Simulation summary

We ran r2SCAN+rVV10 on triclinic ordered In0.2Ga0.8As0.9P0.1 (No. 1) and found that its density is 5.33 g/cm3, its E_hull (compound itself excluded from the hull) is 20 meV per atom and its crystal binding energy relative to isolated atoms is 3.44 eV/atom.